Calculated properties

formula & space group & method & result & observed \\
\hline
Bi₃CuSm₅ & #193 & r²SCAN & density 9.44 g/cm³; energy above competing phases 30 meV/atom; states at Fermi level 0.89 per eV per atom & - \\
TlV2O5 & Cc & r²SCAN & density 4.91 g/cm³; energy above competing phases 37 meV/atom; cohesive energy 5.48 eV/atom & - \\
MoO₅Sr₂ & #12 & GGA-PBE & density 4.02 g/cm³; energy above competing phases 29 meV/atom; cohesive energy 5.73 eV/atom & - \\
CoSiTa₄ & #97 & r²SCAN & density 14.29 g/cm³; energy above competing phases -35 meV/atom; cohesive energy 7.30 eV/atom; states at Fermi level 0.95 per eV per atom & - \\
LiMnO₅V & #155 & r²SCAN+U & density 3.48 g/cm³; energy above competing phases 52 meV/atom & - \\
La5Ir2Sn & I4/mcm & GGA-PBE & density 8.45 g/cm³; energy above competing phases -20 meV/atom; cohesive energy 5.57 eV/atom; states at Fermi level 0.98 per eV per atom & - \\
FeLi₃Sb₂ & #122 & r²SCAN & density 4.11 g/cm³; energy above competing phases 101 meV/atom; cohesive energy 2.81 eV/atom & - \\
P₄S₁₀ & #148 & r²SCAN+D4 & density 1.97 g/cm³; energy above competing phases 7 meV/atom & P4S10 (triclinic, P-1): density = 2.03 g/cm³ \\
CsNa2MnO4 & I-42m & r²SCAN+U & density 3.75 g/cm³ & - \\
hexagonal Ni2In & P63/mmc & r²SCAN & density 9.45 g/cm³; energy above competing phases 138 meV/atom; cohesive energy 3.91 eV/atom; states at Fermi level 0.49 per eV per atom & - \\
Fe₃SiTa₂ & #194 & r²SCAN & density 11.71 g/cm³; energy above competing phases -62 meV/atom; cohesive energy 6.14 eV/atom; states at Fermi level 0.98 per eV per atom & - \\
BiLaS₃ & #62 & GGA-PBE & density 5.79 g/cm³; energy above competing phases 18 meV/atom & - \\
Tl2AuBr3 & R-3 & r²SCAN+rVV10 & density 8.06 g/cm³; energy above competing phases 81 meV/atom; cohesive energy 2.77 eV/atom & - \\
PtRhSi₂Y & #129 & r²SCAN & density 8.79 g/cm³; energy above competing phases -12 meV/atom; cohesive energy 6.12 eV/atom; states at Fermi level 0.30 per eV per atom & - \\
B₄MnW₃ & #38 & r²SCAN & density 13.52 g/cm³; energy above competing phases 12 meV/atom; cohesive energy 6.88 eV/atom; states at Fermi level 0.36 per eV per atom & - \\
AgPdF3 & Imma & r²SCAN & density 6.42 g/cm³; energy above competing phases 4 meV/atom; cohesive energy 3.24 eV/atom & - \\
I₆MnTh & #5 & r²SCAN+U+rVV10 & density 5.25 g/cm³; energy above competing phases 19 meV/atom & - \\
Ge₄Na₃Ru₄ & #217 & r²SCAN & density 5.96 g/cm³; energy above competing phases 49 meV/atom; cohesive energy 4.14 eV/atom; states at Fermi level 0.73 per eV per atom & - \\
CFe₂SiY & #63 & r²SCAN & density 5.89 g/cm³; energy above competing phases -16 meV/atom; cohesive energy 5.59 eV/atom; states at Fermi level 0.35 per eV per atom & - \\
InSbSe₆Si₂ & #146 & rev-vdW-DF2 & density 4.95 g/cm³; energy above competing phases 1 meV/atom & - \\
AcGa2Si2 & I4/mmm & r²SCAN & density 6.72 g/cm³; cohesive energy 4.01 eV/atom; states at Fermi level 0.38 per eV per atom & - \\
Li4SiTe4 & I-42m & r²SCAN & density 3.63 g/cm³; cohesive energy 3.00 eV/atom & - \\
HLiO & #1 & r²SCAN+rVV10 & density 1.74 g/cm³; energy above competing phases 35 meV/atom; cohesive energy 3.90 eV/atom & HLiO (P4/nmm): density = 1.46 g/cm³ (293 K), cohesive energy = 1111.1 kJ/mol (298.15 K, atomisation enthalpy at 298 K) \\
Ag₂Cl₆Pd & #162 & r²SCAN & density 3.76 g/cm³; cohesive energy 2.56 eV/atom & - \\